DFT results

Task: estimate the DFT (r2SCAN) result for RuTm$_{2}$B$_{6}$ (Pbam).
Answer: 400–700 nm absorption cross section per volume of a sphere in water in the small-particle limit 10 μm²/μm³ and 700–1350 nm absorption cross section per volume of a sphere in water in the small-particle limit 2.9 μm²/μm³

Q: What does r2SCAN+rVV10 give for C$_{18}$H$_{14}$F$_{6}$N$_{2}$ (P2$_{1}$/c)?
A: The F 2p orbital occupancy per atom is 5.1 and the band center ε_2p − E$_{VBM}$ of occupied F states is -6.08 eV.

Q: What does DFT (r2SCAN) give for NiMg$_{4}$Y (Pmma)?
A: The 44 component of the elastic stiffness tensor in Voigt notation is 44.8 GPa, the 55 component of the elastic stiffness tensor in Voigt notation is 35.2 GPa and the 66 component of the elastic stiffness tensor in Voigt notation is 55.1 GPa.

Task: estimate the DFT (r2SCAN) result for IrLaCa$_{2}$O$_{6}$ (P2$_{1}$/c).
Answer: La quadrupolar coupling constant C$_{Q}$ (absolute value) 79.9 MHz and highest La NQR frequency 16.6 MHz

Q: What does DFT (r2SCAN) give for Sn$_{2}$InY (I4/mmm)?
A: The Y 4d orbital occupancy per atom is 2.3, the occupied Y 4d band centre relative to E$_{F}$ is -2.47 eV, the In 5s orbital occupancy per atom is 1.3, the occupied In 5s band centre relative to E$_{F}$ is -5.20 eV, the In 5p orbital occupancy per atom is 1.8 and the occupied In 5p band centre relative to E$_{F}$ is -3.78 eV.

Q: What does DFT (r2SCAN) give for Zr (P63/mmc)?
A: The ρλ figure of merit along the worst transport axis is 9.92 ×10⁻¹⁶ Ω m².

Q: What does DFT (r2SCAN) give for SrSiP2 (C2/c)?
A: The effective electron mass at 2° to the a direction is 0.31 mₑ, the m$_{e}$* along b is 0.32 mₑ and the electron effective mass m$_{e}$* at 2° from the (001) normal is 0.90 mₑ.

Q: What does DFT (r2SCAN) give for ZnHf$_{3}$C$_{2}$ (P6$_{3}$/mmc)?
A: The electric field gradient V$_{zz}$ at Zn is -12.7 ×10²¹ V/m², the quadrupole asymmetry parameter for zinc is 0.00, the Zn quadrupolar coupling constant C$_{Q}$ (absolute value) is 37.4 MHz, the highest Zn NQR frequency is 11.2 MHz, the electric field gradient V$_{zz}$ at C is 0.37 ×10²¹ V/m² and the quadrupole asymmetry parameter for carbon is 0.00.

Task: estimate the DFT (r2SCAN) result for Ag2InGaO4 (P-3m1).
Answer: splitting of the top two valence bands 0.00 eV

Q: What does r2SCAN+rVV10 give for Bi$_{2}$SmTl$_{3}$Se$_{6}$ (C2/m) (remark: 4f levels left out)?
A: The calculated band gap is 0.98 eV.

Q: What does r2SCAN+rVV10 give for calcium monocarbide (CaC) (C2/m)?
A: The 400–700 nm absorption cross section per volume of a sphere in water in the small-particle limit is 42 μm²/μm³ and the 700–1350 nm absorption cross section per volume of a sphere in water in the small-particle limit is 13 μm²/μm³.

Task: estimate the DFT (r2SCAN) result for the 193Ir Mössbauer resonance in Au$_{2}$IrRuLa$_{6}$ (P2$_{1}$/c).
Answer: isomeric shift of iridium referred to Ir metal 3.82 mm/s

Task: estimate the r2SCAN+rVV10 result for BiLa$_{6}$As$_{2}$Se$_{3}$ (C2/m).
Answer: N_4p(E$_{F}$) of Se in states/(eV·Se atom) 0.054

Q: What does DFT (r2SCAN) give for Rh6ZnIn5 (Cmmm)?
A: The absorptive part of the interband relative permittivity at 0.5 eV is 14, the absorptive part of the interband relative permittivity at 0.75 eV is 22, the absorptive part of the interband relative permittivity at 1 eV is 23, the absorptive part of the interband relative permittivity at 1.25 eV is 21, the absorptive part of the interband relative permittivity at 1.5 eV is 19 and the absorptive part of the interband relative permittivity at 2 eV is 18.

Q: What does DFT (r2SCAN) give for MgHf5Co6 (Immm)?
A: The N_5d(E$_{F}$) of Hf in states/(eV·Hf atom) is 0.34 and the N_3d(E$_{F}$) of Co in states/(eV·Co atom) is 0.15.

Q: What does DFT (r2SCAN) give for ULi$_{12}$N$_{6}$ (R$\bar{3}$)?
A: The electron density-of-states effective mass is 8.0 mₑ, the conduction band effective density of states N$_{c}$ at 300 K is 5.6e+20 cm⁻³, the energy separation between the two lowest conduction bands is 0.81 eV, the hole effective mass is 2.1 mₑ, the hole DOS effective mass is 3.5 mₑ and the effective DOS N$_{v}$ (T = 300 K) is 1.6e+20 cm⁻³.

Task: estimate the hybrid DFT (HSE06) result for In12Ga4Rh2O15 (Pmn21).
Answer: calculated band gap 2.39 eV

Task: estimate the DFT (r2SCAN) result for the 193Ir Mössbauer spectrum of Ta4Ni4Ir5 (I4/m).
Answer: average isomer shift relative to Ir metal 1.01 mm/s

Task: estimate the DFT (r2SCAN) result for Zn$_{6}$AuPd (C2/m).
Answer: shear modulus G 33.4 GPa, Young's modulus (Y) 91.2 GPa, negative ratio of transverse to axial strain 0.36, ρ 9.86 g/cm3, bulk modulus 109 GPa and universal anisotropy index (5G_V/G$_{R}$ + K$_{V}$/K$_{R}$ − 6) 2.4

Task: estimate the r2SCAN+rVV10 result for Bi$_{3}$La$_{4}$Sr$_{2}$N$_{2}$ (I4/mmm).
Answer: N_4d(E$_{F}$) of Sr in states/(eV·Sr atom) 0.065, N_5d(E$_{F}$) of La in states/(eV·La atom) 0.57, N_4f(E$_{F}$) of La in states/(eV·La atom) 0.048, N_6s(E$_{F}$) of Bi in states/(eV·Bi atom) 0.002, N_6p(E$_{F}$) of Bi in states/(eV·Bi atom) 0.10 and N_2p(E$_{F}$) of N in states/(eV·N atom) 0.032

Q: What does DFT (r2SCAN) give for PtNi$_{3}$V (Cm)?
A: The density of states at the Fermi level with spin-orbit coupling is 1.13 per eV per atom and the cohesive energy E$_{c}$ including the spin-orbit interaction is 4.95 eV/atom.

Task: estimate the r2SCAN+rVV10 result for Sc3C2 (R-3m).
Answer: perceptual lightness L* 69, colour parameter a* 2, colour coordinate b* 0.00 and CIELAB chroma 2

Q: What does DFT (r2SCAN) give for SnRhPd$_{2}$ (P4/mmm)?
A: The real part of the dielectric function at 633 nm is -3.2 and the imaginary relative permittivity (2nk) at 633 nm is 27.

Q: What does DFT (r2SCAN) give for Nb$_{2}$FeCaN$_{4}$ (Cmcm)?
A: The average volume per atom is 11.3 A^3/atom.

Q: What does DFT (r2SCAN) give for SnTlRh$_{3}$S$_{2}$ (R$\bar{3}$m)?
A: The average volume per atom is 18.2 A^3/atom.

Task: estimate the DFT (r2SCAN) result for CaRh2Cu4 (I4/mmm).
Answer: shear modulus G 52.5 GPa, Young's modulus (Y) 140 GPa, negative ratio of transverse to axial strain 0.33, ρ 8.14 g/cm3, bulk modulus 138 GPa and universal anisotropy index (5G_V/G$_{R}$ + K$_{V}$/K$_{R}$ − 6) 0.56

Q: What does DFT (r2SCAN) give for CrLaAsO (P4/nmm)?
A: The plasma frequency is 2.40 eV, the r.m.s. Fermi speed is 2.78 ×10⁵ m/s, the electrical resistivity times electron MFP is 25.8 ×10⁻¹⁶ Ω m², the smallest principal plasma frequency is 0.35 eV, the Drude plasma energy (maximum over directions) is 2.93 eV and the ρ × λ (best axis) is 17.4 ×10⁻¹⁶ Ω m².

Task: estimate the r2SCAN+U result for MoInO$_{4}$ (Cmmm).
Answer: formation enthalpy -1.96 eV/atom

Task: estimate the r2SCAN+U result for RuCrSr$_{2}$O$_{6}$ (C2/m).
Answer: Cr quadrupolar coupling constant C$_{Q}$ (absolute value) 0.739 MHz, highest Cr NQR frequency 0.403 MHz, electric field gradient V$_{zz}$ at Ru -0.23 ×10²¹ V/m², quadrupole asymmetry parameter for ruthenium 0.57, Ru quadrupolar coupling constant C$_{Q}$ (absolute value) 2.58 MHz and highest Ru NQR frequency 0.732 MHz

Task: estimate the DFT (r2SCAN) result for Cu$_{3}$Al$_{2}$Se$_{6}$O$_{18}$ (P2$_{1}$/c).
Answer: average volume per atom 12.8 A^3/atom

Task: estimate the DFT (r2SCAN) result for BiPt$_{2}$Pd$_{8}$ (C2/m).
Answer: density of states at the Fermi level with spin-orbit coupling 1.04 per eV per atom

Task: estimate the DFT (r2SCAN) result for La3Au4Zn2 (C2/m).
Answer: hyperbolic bandwidth 0.00 eV and avg. Im ε$_{inter}$ for λ from 800 to 2500 nm 45